Simulation summary

When ordered W0.5Mo0.5 (space group Cmmm, orthorhombic) (+2.4% equibiaxial strain in (100), other strain components zero) is calculated with r2SCAN, the wavenumber of the lowest-lying optical phonon at the Brillouin zone centre (negative if imaginary) is 130.7 cm-1.

We ran HSE06@PBE on a two-dimensional structure of ordered BiBr1.5I1.5 (uniaxial ΔL/L0 = +4.8% along the in-plane direction orthogonal to a shortest lattice vector) (remark: doubtful) and found that its ionization energy is 7.31 eV.

We ran r2SCAN on Ga2OTeI2 (space group Pmm2, orthorhombic) and found that its density of electronic states g(E) within roughly 0.2 eV on either side of the Fermi level is 0.124 states/eV per atom.

When cubic double perovskite Sr2GaSbO6 is calculated with PBEsol, the effective mass of electrons is 0.19 m_e.